NbNiPt (C2/c) (+4.5% biaxial strain in the (001) plane, other dimensions held) was studied in HSEsol, where its calculated bandgap equals 0.00 eV.

Within PBEsol+D3(BJ), AsTeCl (P6₃mc) is found to have a calculated bandgap of 0.97 eV.

YZn₄Ag (F4̄3m) was studied in LDA, where its calculated bandgap equals 0.00 eV.

Measurements on InS (orthorhombic, Pnnm) find a band gap of 1.9 eV. InS (R3̄m) was studied in HSE06+D3(BJ), where its calculated bandgap equals 1.64 eV.

Within GW (G0W0 from PBEsol), delafossite CuInO₂ (R3̄m) (+1% uniaxial strain along [0001]) is found to have a calculated bandgap of 1.37 eV.

In₂GaP₃ (I4̄m2) (at 8 GPa) was studied in HSE06, where its calculated bandgap equals 2.15 eV.

Within HSE06, CuZnVO₄ (Cmcm) is found to have a calculated bandgap of 2.63 eV.

Within PBEsol+DMFT, TiFe₂Ga (Fm3̄m) is found to have a calculated bandgap of 0.00 eV.

CuPN2 (I-42d) was studied in HSE06 (remark: doubtful: the step to a band edge, which was taken from another method's bands, may not hold here), where its calculated bandgap equals 3.43 eV.

Within HSE06, Mg₂Zn₃Te₅ (I4̄m2) (+0.75% uniaxial strain along [110]) is found to have a calculated bandgap of 2.45 eV.

Within vdW-DF2, K₂MgSnTe₄ (I4̄2m) is found to have a calculated bandgap of 0.63 eV.

Within r2SCAN+D4, BaCa₅Si₂O₂ (Imm2) is found to have a calculated bandgap of 0.30 eV.

Within SG4, ZrPdGa (P6̄m2) (on the lattice of NbPdGa) is found to have a calculated bandgap of 0.00 eV.

TaGe (Cmcm) (on the lattice of HfGe) was studied in PBEsol, where its calculated bandgap equals 0.00 eV.

Within GW (G0W0 from PBEsol), Cs₂PdH₂ (I4/mmm) is found to have a calculated bandgap of 2.23 eV.

FeNi5 (P2/m) was studied in HSE06, where its calculated bandgap equals 0.00 eV.

Within HSE06, AgTeO (P1) (-1% biaxial strain in the (001) plane) is found to have a calculated bandgap of 1.22 eV.

SrCaLa₂Au (P4/mmm) was studied in r2SCAN+SOC, where its calculated bandgap equals 0.00 eV.

HgZnSe₂ (I4̄2d) (at 4.5 GPa) was studied in HISS, where its calculated bandgap equals 1.55 eV.

Within optB86b-vdW, Nb₃CN₂ (Amm2) is found to have a calculated bandgap of 0.00 eV.

LaAgSn (P6₃mc) was studied in PBEsol, where its calculated bandgap equals 0.00 eV.

Within HSE06, MoVSi (P4/nmm) is found to have a calculated bandgap of 0.00 eV.

NaIrS₂ (P3̄m1) was studied in HISS, where its calculated bandgap equals 2.88 eV.

Zr₂Ge (P4/nmm) was studied in rev-vdW-DF2, where its calculated bandgap equals 0.00 eV.